Calculated properties

r2SCAN meta-GGA run on Σ83 (992)[1-10] symmetric tilt grain boundary in bcc W (remark: not checked against measurements) finished: work of separation (W_sep) = 5.07 J m⁻²
DFT (PBEsol) run on Σ51 (551)[1-10] symmetric tilt grain boundary in fluorite NiSi2 (remark: not checked against measurements) finished: work of separation (W_sep) = 1.98 J m⁻²
RPBE run on the Σ3 (771)/(113)[1-10] asymmetric tilt grain boundary in fcc Ir (remark: not checked against measurements) finished: work of separation (W_sep) = 4.25 J m⁻²
r2SCAN meta-GGA run on Σ59 [11-2](7-13) STGB in FCC Cu (remark: not checked against measurements) finished: work of separation (W_sep) = 2.79 J m⁻²